Computed values

A neutral Rh-on-Zn antisite in RhZn2Ga [P4/mmm] (32-atom cell, from the pure elements) was studied in MACE-MPA-0 (machine-learned potential), where its formation enthalpy equals -1.16 eV. Within DFT-r2SCAN, the neutral C$_{\mathrm{i}}$ defect in Nb$_{2}$VSi$_{2}$ [P4/mbm] (30-atom supercell) is found to have a DOS within ~0.4 eV of E$_{F}$ of 0.634 states/eV per atom. A film, in (100) orientation, of BaCaZn (around 14 Å in thickness, indices relative to the ordered structure's axes, outermost Ca exchanged for Mg) was studied in DFT-r2SCAN, where its DOS within ~0.2 eV of E$_{F}$ equals 0.948 states/eV per atom. Within DFT-r2SCAN, the (110) surface of MgFeIr2 [Fm-3m] (8.5 Å film) (remark: doubtful) is found to have a work function of 4.53 eV.